Simulation summary

| Formula | Method | Remark | Decadic logarithm of the sheet penetration rate (s⁻¹ per opening, from free gas at 1 bar, 25 °C) | Decadic logarithm of the sheet penetration rate (s⁻¹ per opening, from free gas at 1 bar, 400 °C) |
|---|---|---|---|---|
| one Ne atom on free-standing monolayer h-BN with a divacancy | transition-state theory on rev-vdW-DF2 on r²SCAN+rVV10 geometries | not checked against measurements; bonds of the sheet break open; rough, by a factor of ten or more; no tunnelling | -49.3 | -18.3 |